First-principles data

crystal  space group  system  method  remark  result
KSO4  P-1, triclinic  F replacing O (F_O) (site 4 of 4), 1 in 16  SCAN+rVV10  -  net spin magnetization integrated over the cell 1 Bohr magnetons; max. atomic spin moment m_s 0.470 Bohr magnetons
ordered Mg1.5Cd0.5SnO4  C2/m, monoclinic  neutral vacancy on the Mg sublattice (V_Mg) (4-fold site), 28-atom cell  AM05  doubtful  net spin magnetization integrated over the cell 0.489 Bohr magnetons; max. atomic spin moment m_s 0.099 Bohr magnetons
Ti2GaCuO6  R3, rhombohedral  Mn replacing Cu (Mn_Cu), 1 in 4  r2SCAN  -  net spin magnetization integrated over the cell 4 Bohr magnetons; max. atomic spin moment m_s 4.434 Bohr magnetons
chalcopyrite copper aluminium disulphide  I-42d, tetragonal  Cr replacing Al (Cr_Al), 1 in 10  r2SCAN  -  net spin magnetization integrated over the cell 3 Bohr magnetons; max. atomic spin moment m_s 3.002 Bohr magnetons
Cs2TiSb2  Ibam  neutral Sb vacancy, 30-atom cell  LDA  -  net spin magnetization integrated over the cell 2.999 Bohr magnetons; max. atomic spin moment m_s 1.444 Bohr magnetons
WBa2O5  Pnma, orthorhombic  Mg replacing W (Mg_W), 1 in 4  vdW-DF2  -  net spin magnetization integrated over the cell 4.007 Bohr magnetons; max. atomic spin moment m_s 0.707 Bohr magnetons
alpha-SnS  Pnma  Rh substituting for Sn, 1 in 16  PBEsol  -  net spin magnetization integrated over the cell 1 Bohr magnetons; max. atomic spin moment m_s 0.369 Bohr magnetons
MgSc2GeO6  R3  neutral Mg-on-Sc antisite (site 1 of 2), 40-atom cell  r2SCAN  -  net spin magnetization integrated over the cell 1 Bohr magnetons; max. atomic spin moment m_s 0.133 Bohr magnetons
LiNbO3-type magnesium titanium trioxide  R3c, rhombohedral  Ir replacing Ti (Ir_Ti), 25% Ir  PBEsol  -  net spin magnetization integrated over the cell 1 Bohr magnetons; max. atomic spin moment m_s 0.464 Bohr magnetons
magnesium boronitride  P4/mmm, tetragonal  Cu replacing Mg (Cu_Mg) (5-fold site), 1 in 24  DD-r²SCANH  doubtful  net spin magnetization integrated over the cell 1 Bohr magnetons
triclinic magnesium pyrovanadate  -  As replacing O (As_O) (site 2 of 7), 3.57% As  r2SCAN  -  net spin magnetization integrated over the cell 3 Bohr magnetons; max. atomic spin moment m_s 0.992 Bohr magnetons
Sr2ScNbO6  C2/m  N substituting for O (5-fold site), 1 in 24  PBEsol  -  net spin magnetization integrated over the cell 1 Bohr magnetons; max. atomic spin moment m_s 0.575 Bohr magnetons